[HSE06] Al2BaO7Sb2 [No. 155]: theoretical energy band gap = 4.49 eV
[HSE06] Bi6O12Zr [No. 148]: theoretical energy band gap = 0.00 eV
[HSE06] GeN3P [No. 9]: theoretical energy band gap = 5.31 eV
[DD-r2SCANH with spin-orbit coupling] AgZnGaSe3 [Cm]: theoretical energy band gap = 1.30 eV
[r2SCANh] GeSSe [No. 24]: theoretical energy band gap = 2.92 eV
[DD-r2SCANH with spin-orbit coupling] In2O6SnZn [No. 146]: theoretical energy band gap = 3.94 eV
[HSE06] Mg4O9Ta2 [No. 14]: theoretical energy band gap = 5.72 eV
[TASK] AgIn5S4Se4 [No. 111]: theoretical energy band gap = 1.39 eV
[TASK] ordered Mg0.6Hg0.4Se [No. 5]: theoretical energy band gap = 2.30 eV
[HSE06+D3] MgO3Sn2 [No. 63]: theoretical energy band gap = 1.12 eV
[HSE06] Cl8MgRb6 [No. 225]: theoretical energy band gap = 5.81 eV
[DD-RSH-CAM with spin-orbit coupling] ordered ZnSe0.2S0.8 [No. 119]: theoretical energy band gap = 3.62 eV
[HSE06] O3TiTl2 [No. 62]: theoretical energy band gap = 2.89 eV
[HSE06] CaGeTe2 [No. 166]: theoretical energy band gap = 2.08 eV
[DD-r2SCANH with spin-orbit coupling] As3S22Sb10Tl5 [No. 1]: theoretical energy band gap = 2.19 eV
[r2SCAN] BaGaPt [No. 198]: theoretical energy band gap = 0.00 eV